DFT-r2SCAN run on ZnCr2Se4 in Fd-3m, #227, Cr/Zn site exchange, charge: 0 finished: site-exchange energy for two neighboring atoms = 1.94 eV
DFT-r2SCAN run on D019 Fe3Ga in P63/mmc, #194, Fe/Ga site exchange, charge: 0 finished: site-exchange energy for two neighboring atoms = 1.12 eV
DFT-r2SCAN run on Sc5Sb3S in P63/mcm, #193, Sb/Sc site exchange, charge: 0 finished: site-exchange energy for two neighboring atoms = 4.61 eV
DFT-r2SCAN run on YFe2Ge2 in I4/mmm, #139, Fe/Ge site exchange, charge: 0 finished: site-exchange energy for two neighboring atoms = 2.30 eV
r2SCAN+U run on CrO2 in Pnma, #62, Cr/O site exchange, charge: 0 (remark: ends as another defect, in which an exchanged atom lies far from the site that it was given) finished: site-exchange energy for two neighboring atoms = 4.50 eV
DFT-r2SCAN run on Ti8CN7 in Fm-3m, C and N on each other's sites, charge: 0 finished: site-exchange energy for two neighboring atoms = 0.02 eV
DFT-r2SCAN run on β-MoGe2 in I4/mmm, #139, Ge/Mo site exchange, charge: 0 finished: site-exchange energy for two neighboring atoms = 4.57 eV
DFT-r2SCAN run on La3Ir in Pnma, #62, Ir/La site exchange, charge: 0 finished: site-exchange energy for two neighboring atoms = 4.01 eV
DFT-r2SCAN run on Ca2BiScO6 in P21/c, #14, Bi/Sc site exchange, charge: 0 finished: site-exchange energy for two neighboring atoms = 0.99 eV
DFT-r2SCAN run on Ba5Ga5Sn in P-6m2, Ga and Sn on each other's sites, charge: 0 finished: site-exchange energy for two neighboring atoms = 1.12 eV
DFT-r2SCAN run on HfTa3C4 in Pm-3m, Hf and Ta on each other's sites, charge: 0 finished: site-exchange energy for two neighboring atoms = -0.19 eV
r2SCAN+U run on Mg2Mo3O8 in P63mc, #186, Mg/Mo site exchange, charge: 0 finished: site-exchange energy for two neighboring atoms = 0.73 eV
DFT-r2SCAN run on ScNiAl2 in Cmcm, Al and Ni on each other's sites, charge: 0 finished: site-exchange energy for two neighboring atoms = 1.81 eV
r2SCAN+rVV10 run on chalcopyrite CdSnP2 in I-42d, #122, Cd/Sn site exchange, charge: 0 finished: site-exchange energy for two neighboring atoms = 0.97 eV
DFT-r2SCAN run on AlTi7N8 in Fm-3m, #225, Al/Ti site exchange, charge: 0 finished: site-exchange energy for two neighboring atoms = -0.45 eV
DFT-r2SCAN run on Cu2Ge in P-62m, #189, Cu/Ge site exchange, charge: 0 finished: site-exchange energy for two neighboring atoms = 0.49 eV
DFT-r2SCAN run on Sr2GaSbO6 in I4/m, Ga and Sb on each other's sites, charge: 0 finished: site-exchange energy for two neighboring atoms = 1.09 eV
DFT-r2SCAN run on WCoP in Pnma, #62, Co/W site exchange, charge: 0 finished: site-exchange energy for two neighboring atoms = 1.79 eV
DFT-r2SCAN run on Co3Ru in P-6m2, #187, Co/Ru site exchange, charge: 0 finished: site-exchange energy for two neighboring atoms = 0.00 eV
DFT-r2SCAN run on TiNiP in Pnma, #62, Ni/Ti site exchange, charge: 0 finished: site-exchange energy for two neighboring atoms = 2.29 eV
DFT-r2SCAN run on ScAl3 in R-3m, #166, Al/Sc site exchange, charge: 0 finished: site-exchange energy for two neighboring atoms = 2.51 eV
DFT-r2SCAN run on Sr-åkermanite (Sr2MgSi2O7) in P-421m, Mg and Si on each other's sites, charge: 0 finished: site-exchange energy for two neighboring atoms = 2.79 eV
DFT-r2SCAN run on Ti3Al in Pmmn, #59, Al/Ti site exchange, charge: 0 finished: site-exchange energy for two neighboring atoms = 0.76 eV
DFT-r2SCAN run on thortveitite-type In2Si2O7, In/Si site exchange, charge: 0 finished: site-exchange energy for two neighboring atoms = 4.41 eV